Calculated properties

[r²SCAN on an unrelaxed geometry taken from a crystal] gaseous Ni(thd)2(tmeda), derived from the crystal (space group P21/c, 4 formula units per primitive cell): energy of S = 0 above S = 1 = 173 kJ mol⁻¹
[r²SCAN on an unrelaxed geometry taken from a crystal] gaseous Mo(C11H19N2)4 (C11H19N2 has SMILES CC(C)(C)c1cc(C(C)(C)C)[n-]n1), derived from the crystal (space group C2/c, 2 formula units per primitive cell): energy of S = 0 above S = 1 = 64 kJ mol⁻¹, energy of S = 2 above S = 1 = 366 kJ mol⁻¹